{"formula": "SnGe2C4Si", "sg": "Aem2", "xc": "PET-OMAD-S (machine-learned potential)", "relative energy E_rel (reference: I-4 ordering) [meV per atom]": 4.157}
{"formula": "Be2GeSiAs4", "sg": "Fmm2", "xc": "DFT-PBEsol", "relative energy E_rel (reference: I-4 ordering) [meV per atom]": 3.214}
{"formula": "CuAgGa2Se4", "sg": "P1", "xc": "PBEsol+D3(BJ)", "remark": "doubtful: it includes the strain energy of another functional's geometry", "relative energy E_rel (reference: I-4 ordering) [meV per atom]": 51.74}
{"formula": "Cd2SnGeP4", "sg": "P1", "xc": "PBEsol+D3(BJ)", "remark": "doubtful: it includes the strain energy of another functional's geometry", "relative energy E_rel (reference: I-4 ordering) [meV per atom]": 47.98}
{"formula": "AgCdSbS4", "sg": "C2", "case": "C2 order", "xc": "r2SCAN50", "remark": "doubtful: it includes the strain energy of another functional's geometry", "relative energy E_rel (reference: I-4 ordering) [meV per atom]": 251.5}
{"formula": "CuHg2GaSe4", "sg": "Fmm2", "xc": "PET-OMat-S (machine-learned potential)", "relative energy E_rel (reference: I-4 ordering) [meV per atom]": 12.30}
{"formula": "CsRb2ReO4", "sg": "I-42m", "xc": "B1WC", "remark": "doubtful: it includes the strain energy of another functional's geometry", "relative energy E_rel (reference: I-4 ordering) [meV per atom]": -5.788}
{"formula": "MgBeSnPbP4", "sg": "Ama2", "xc": "DFT-r2SCAN", "relative energy E_rel (reference: I-4 ordering) [meV per atom]": 28.82}
{"formula": "AgCuHgSnSe4", "sg": "Aem2", "xc": "MS0", "remark": "doubtful: it includes the strain energy of another functional's geometry", "relative energy E_rel (reference: I-4 ordering) [meV per atom]": 48.94}
{"formula": "BeHgGe2P4", "sg": "Ama2", "xc": "DFT-HSE06", "relative energy E_rel (reference: I-4 ordering) [meV per atom]": 27.21}
{"formula": "Ag2CuNTe4", "sg": "I-42m", "xc": "MACE-MPA-0 (machine-learned potential)", "relative energy E_rel (reference: I-4 ordering) [meV per atom]": 5.874}
{"formula": "NaAgIn2Se4", "sg": "Fmm2", "xc": "DFT-PBEsol", "relative energy E_rel (reference: I-4 ordering) [meV per atom]": 13.26}
{"formula": "Li2TlGaSe4", "sg": "Aem2", "xc": "PBEsol+D3", "remark": "doubtful: it includes the strain energy of another functional's geometry", "relative energy E_rel (reference: I-4 ordering) [meV per atom]": 30.58}
{"formula": "Cd2SnSiAs4", "sg": "Ama2", "xc": "SCAN", "remark": "doubtful: it includes the strain energy of another functional's geometry", "relative energy E_rel (reference: I-4 ordering) [meV per atom]": 37.97}
{"formula": "NaBaAgHfS4", "sg": "P-42_1m", "xc": "SCAN", "remark": "doubtful: it includes the strain energy of another functional's geometry", "relative energy E_rel (reference: I-4 ordering) [meV per atom]": 7.359}
{"formula": "Hg2MgZnSe4", "sg": "Ama2", "xc": "TPSSh", "remark": "doubtful: it includes the strain energy of another functional's geometry", "relative energy E_rel (reference: I-4 ordering) [meV per atom]": 1.820}